Computed values

r2SCAN+rVV10 with HSE06 band edges gives a cubic CaO(100)/tetragonal Ca4As2O(001) heterostructure an E_v(CaO) - E_v(Ca4As2O) of -2.49 eV and an E_c(CaO) - E_c(Ca4As2O) of 0.961 eV. r2SCAN+rVV10 gives Ia-3 Gd2O3(110) on I-42d CuBSe2(101) a work of separation of 1.46 J/m^2, a shortest nearest-neighbour distance across the interface of 1.31 Å and an interface dipole barrier of -2.34 eV. HSE06 with spin–orbit coupling predicts that the Hg0.6875Zn0.1875Cd0.125S0.0625Te0.9375/Hg0.375Cd0.625Se0.5625Te0.4375 heterojunction, (001) orientation, at the in-plane lattice constant of CdTe has an E_c(Hg0.375Cd0.625Se0.5625Te0.4375) - E_c(Hg0.6875Zn0.1875Cd0.125S0.0625Te0.9375) of -0.000338 eV, an E_v(Hg0.6875Zn0.1875Cd0.125S0.0625Te0.9375) - E_v(Hg0.375Cd0.625Se0.5625Te0.4375) of 0.297 eV, a calculated bandgap of Hg0.6875Zn0.1875Cd0.125S0.0625Te0.9375 of 0.119 eV and a calculated bandgap of Hg0.375Cd0.625Se0.5625Te0.4375 of 0.416 eV. r2SCAN+rVV10 gives a film of W(110) [Im-3m] on cubic SrPd2(110) a work of separation of 3.49 J/m^2, a shortest nearest-neighbour distance across the interface of 2.49 Å and a Φ(W) − Φ(SrPd2) of 1.09 eV.